Simulation summary

Compound  Space group  Case  Functional  Remark  Result
ferroelectric orthorhombic HfO2  -  silicon–aluminum complex (SiHf–AlHf), charge -1, C1 symmetry, atom: the defect's Si, with 4 O as neighbours  DFT (r2SCAN)  -  on-site force constant along the stiffest axis (all other atoms fixed) 43.7 eV/Å²; middle eigenvalue of the on-site force-constant matrix with all other atoms held fixed 39.9 eV/Å²; minimum principal value of the onsite force-constant tensor Φii (all other atoms clamped) 30.7 eV/Å²
amorphous In-Zn-O with In:Zn = 2:1  -  In atom (bonded to 6 O; 2.71 Å from the defect) at interstitial H (charge -1; as a hydroxyl; nearest metals Zn at 2.4 Å, Zn at 2.6 Å, In at 2.7 Å, In at 2.8 Å and In at 2.8 Å)  HSE06 on r2SCAN geometries  such values missed their lab check, which had only other elements; a learned potential made the glass; it may ionize in a larger cell; metals trap two of the electrons, and in HSE06 such forms are almost never as stable as charge +1  ¹¹⁵In quadrupolar coupling constant C_Q 177 MHz
the reaction CH2CN* → CHCN* + H* on Al-terminated NiAl(100)  -  -  rev-vdW-DF2  this method missed its lab check  transition-state energy relative to the adsorbed reactant 1.63 eV
baddeleyite (ZrO2)  -  yttrium–nitrogen complex (YZr–NO), charge +3, spin 1/2, on the O site with 3 Zr at a mean 2.09 Å, about C1 symmetry, nucleus: Zr with 7 O at 2.02 to 2.35 Å, 3.15 Å from the atom with the most spin  DD-PBE0 on HSE06 geometries  -  quadrupolar coupling constant of ⁹¹Zr -38.1 MHz; atomic spin population (Voronoi partitioning) 0.010 electrons
gas-phase reaction PtO2 → PtO + O  -  -  CCSD(T)//PBE0-D3(BJ)  not checked against measurements; a large T1 diagnostic; the program warned about an electronic state  reaction enthalpy at 298 K 487.6 kJ/mol
wurtzite AlN  P6_3mc, No. 186  vacancy–yttrium complex (VAl–YAl), charge -2, spin 1/2, about Cs symmetry, nucleus: Al with 5 N at 1.86 to 2.23 Å, 1.86 Å from the atom with the most spin  PBEsol on HSE06 geometries  the isotropic part lacks core polarization  isotropic hyperfine parameter a for ²⁷Al -26.3 MHz; b(²⁷Al) = (A∥ − A_iso)/2 0.55 MHz
bare WC(0001), ending in W  -  ordered monolayer of the amine C10H6F17N (R-NH2 → RNH2*, R = 1H,1H,2H,2H-perfluorodecyl), 2.28 molecules per square nanometre, with 1 in the computational cell  rev-vdW-DF2  this kind of calculation missed its lab check  coating thickness t (highest atom of the surface before coating to highest atom of the monolayer, H ignored) 11.0 Å
antipolar o-Hf0.5Zr0.5O2 (Pbca) doped with 6.25 cat.% Al and with Cl on 3.12% of the anion sites  -  stress-free, Hf15Zr15Al2O62Cl2 SQS supercell, one configuration  r2SCAN+rVV10  not checked against measurements  minimum pseudocubic lattice parameter 5.008 Å; second-longest pseudocubic lattice parameter 5.082 Å; max(apc, bpc, cpc) 5.264 Å
bare (100) face of MgO  -  Ti atom (bonded to 4 O, and to O of the surface) of intact adsorbed Ti(OiPr)4, adsorption density 0.57 nm⁻²  r2SCAN on r2SCAN+rVV10 geometries  less sure, as electrons probably drifted into a level that the hole pulls down  final-state Bader charge of Ti, including the core-hole charge 1.99 e; adsorbate Bader electron gain in the core-hole state (overstates charge transfer) 0.41
perovskite BaTiO3 with 1 Mg for Ti and 1 W for Ti in 8 formula units  -  lowest arrangement found, stress-free, space group Cm  r2SCAN+rVV10  not checked against measurements  Ti effective coordination number 5.1; maximum displacement d_max of Ti from its ideal site 0.19 Å; mean bond distance around W 1.924 Å; minimum first-shell bond length R_min of W 1.885 Å; W effective coordination number 5.9; maximum displacement d_max of W from its ideal site 0.07 Å
gaseous FeF(CO)4  -  name: tetracarbonylfluoroiron  G0W0@ωB97X-D3(BJ)//ωB97X-D3(BJ)  not checked against measurements  IE of occupied level 13, numbered from the top with degenerate levels merged 15.5 eV; IE of occupied level 14, numbered from the top with degenerate levels merged 16.6 eV; IE of occupied level 15, numbered from the top with degenerate levels merged 17.0 eV; IE of occupied level 16, numbered from the top with degenerate levels merged 17.5 eV; IE of occupied level 17, numbered from the top with degenerate levels merged 19.7 eV; IE of occupied level 18, numbered from the top with degenerate levels merged 20.2 eV
Cl on the Cu site at the CSL interface between Al-terminated θ-CuAl2(001) and N-terminated TaN(0001) in the WC structure  -  substituting for Cu 2.5 Å from the interface plane, one solute atom per 1.08 nm², matched at 3:15 surface cells, rotated by 15°, TaN strained by 0.1% and -3.7%  DFT (r2SCAN)  not checked against measurements; an idealized interface, with no sites tried inside the TaN  segregation energy from its most stable form, off the lattice sites beside an empty Cu site, in bulk CuAl2 (negative if bound) -1.50 eV